DFT results

Compound, Symmetry, System, Functional, Result
GaO3Ru, P-1, without spin polarization, r²SCAN, calculated density 7.13 g/cm^3; atomisation energy per atom 4.96 eV/atom
Bi2Sb2Se3, R-3m, -, optB86b-vdW, calculated density 7.21 g/cm^3; signed distance to the hull of all other phases (positive above) 4 meV atom⁻¹; DOS(EF) 0.03 per eV per atom
Al23As23BNSn12, P3, without spin polarization, r2SCAN+rVV10, calculated density 4.29 g/cm^3; atomisation energy per atom 3.86 eV/atom; DOS(EF) 0.039 per eV per atom
AgC2Sb, Immm, -, r2SCAN+rVV10, calculated density 6.29 g/cm^3; signed distance to the hull of all other phases (positive above) 312 meV atom⁻¹; atomisation energy per atom 5.03 eV/atom; DOS(EF) 0.22 per eV per atom
O7Ti2W, P2/c, -, r2SCAN+rVV10, calculated density 5.99 g/cm^3; signed distance to the hull of all other phases (positive above) 39 meV atom⁻¹; atomisation energy per atom 6.74 eV/atom
BiCuO4Ti, Pc, -, r2SCAN+rVV10, calculated density 7.15 g/cm^3; signed distance to the hull of all other phases (positive above) 39 meV atom⁻¹; atomisation energy per atom 5.32 eV/atom
Mo2Se5Sn, P-1, -, r2SCAN+rVV10, calculated density 6.48 g/cm^3; signed distance to the hull of all other phases (positive above) 17 meV atom⁻¹; atomisation energy per atom 4.29 eV/atom
Ge3LaNi, I4mm, -, r²SCAN, calculated density 7.34 g/cm^3; signed distance to the hull of all other phases (positive above) 12 meV atom⁻¹; atomisation energy per atom 4.68 eV/atom; DOS(EF) 0.22 per eV per atom
Cu9Ge, P-1, -, r²SCAN, calculated density 9.08 g/cm^3; signed distance to the hull of all other phases (positive above) 6 meV atom⁻¹; atomisation energy per atom 3.89 eV/atom; DOS(EF) 0.28 per eV per atom
CTa3, R-3m, -, r²SCAN, calculated density 15.30 g/cm^3; signed distance to the hull of all other phases (positive above) 98 meV atom⁻¹; atomisation energy per atom 8.30 eV/atom; DOS(EF) 0.44 per eV per atom
CsNiO2, Fd-3m, -, r2SCAN+U, calculated density 5.06 g/cm^3; signed distance to the hull of all other phases (positive above) 102 meV atom⁻¹
Mo3Te5, R-3m, -, r2SCAN+rVV10, calculated density 7.53 g/cm^3; signed distance to the hull of all other phases (positive above) 36 meV atom⁻¹; atomisation energy per atom 4.08 eV/atom; DOS(EF) 0.23 per eV per atom